red lead (Pb3O4) by r²SCAN → heat of formation -1.14 eV per atom [expt.: formation enthalpy -172.4 kcal/mol, or -1.068 eV/atom (291 K)]
HfRh3 (Pm-3m) by HSE06 → heat of formation -0.92 eV per atom